DFT results

zinc-blende SiGe, interstitial silicon, ordered alloy, +1 charge state, spin-1/2, near-C1 symmetry by hybrid DFT (HSE06) (remark: this charge is never the stable one; sensitive to the k-mesh) => total net spin on germanium atoms 0.36 electrons, total net spin on silicon atoms 0.64 electrons
Si, pair made of germanium at a substitutional site and interstitial silicon, -1 charge state, S = 1/2, symmetry close to Cs by DD-PBE0 on HSE06 geometries (remark: probably depends on the cell's size; sensitive to the k-mesh) => total net spin on germanium atoms 0.11 electrons, total net spin on silicon atoms 0.89 electrons